Task: estimate the LAK on r2SCAN geometries result for an O atom (bonded to 3 In and 1 Zn; 2.75 Å from the defect) at an O vacancy holding two H (charge 0; as two H on metals; the missing O was bonded to 2 In and 2 Zn; nearest metals Zn at 2.1 Å, In at 2.2 Å, Zn at 2.6 Å, In at 3.2 Å and Ga at 3.4 Å) in low-density a-InGaZnO4 (ρ = 5.24 g/cm³) (remark: such values missed their lab check; a learned potential made the glass; includes a lasting rearrangement of the glass).
Answer: ¹⁷O C_Q 2.23 MHz